Simulation summary

| Compound | Space group | Case | Functional | V/N [Å^3/atom] |
|---|---|---|---|---|
| Ti3VO6 | Pm | +2% uniaxial strain along [010] | DFT (PBEsol) | 10.5 |
| Cr$_{3}$MnSe$_{4}$ | P2/m | uniaxial strain ∥ [100]: +1.2% | DFT (PBEsol) | 16.5 |